Calculated properties

| crystal | space group | case | functional | result |
|---|---|---|---|---|
| ZnScGaO4 | P2/m | hydrogen in an interstitial position (H_i) | the study of a defect (r²SCAN, against HSE06's band edges) | E_form (mid-gap Fermi level, growth conditions favoring the defect) 0.69 eV |
| LuTi2O5F | Pnma | - | hybrid DFT (HSE06) | computed energy band gap 4.7 eV |